{"compound": "PdAuCuSn2", "space_group": "P3m1", "method": "HSE06", "E_form [eV/atom]": -0.28}
{"compound": "RbAg2AuS2", "space_group": "C2/m, #12", "method": "LDA", "remark": "doubtful: it includes the strain energy of another functional's geometry", "E_form [eV/atom]": -0.41}
{"compound": "BaLaCuS3", "space_group": "Cmcm, #63", "method": "r2SCAN", "E_form [eV/atom]": -2.01}
{"compound": "Ag4TiTe3S", "space_group": "Cm, #8", "method": "WC", "remark": "doubtful: it includes the strain energy of another functional's geometry", "E_form [eV/atom]": -0.21}
{"compound": "V3N", "space_group": "P6322, #182", "method": "r2SCAN", "E_form [eV/atom]": -0.77}
{"compound": "Nb3Ta4Mo", "space_group": "P4/mmm, #123", "method": "HSE06", "remark": "doubtful: it includes the strain energy of another functional's geometry", "E_form [eV/atom]": -0.05}
{"compound": "CaMgSi2Ge", "space_group": "Pm, #6", "method": "PET-OMAD-S (machine-learned potential)", "E_form [eV/atom]": -0.14}
{"compound": "MgLaCuAu", "space_group": "R3m", "method": "r2SCAN", "E_form [eV/atom]": -0.48}
{"compound": "Fe5Li", "space_group": "P4/mmm, #123", "method": "PET-OMat-S (machine-learned potential)", "E_form [eV/atom]": 0.18}
{"compound": "TaPdS2", "space_group": "P-6m2, #187", "method": "AM05", "E_form [eV/atom]": -0.81}
{"compound": "Zn3NCl2I", "space_group": "Pm, #6", "method": "PBEsol+D3(BJ)", "E_form [eV/atom]": -0.76}
{"compound": "Hf3S2Se3Te", "space_group": "P3m1", "method": "r2SCAN+rVV10", "E_form [eV/atom]": -1.55}
{"compound": "HfNiGe2", "space_group": "P4/nmm, #129", "method": "PBEsol", "E_form [eV/atom]": -0.59}
{"compound": "MoRuHg", "space_group": "I4mm, #107", "method": "PBEsol", "E_form [eV/atom]": 0.22}
{"compound": "MnSn4", "space_group": "Fmmm, #69", "method": "optPBE-vdW", "E_form [eV/atom]": 0.07}
{"compound": "BaIr2Sb2", "space_group": "I4/mmm", "method": "rev-vdW-DF2", "E_form [eV/atom]": -0.45}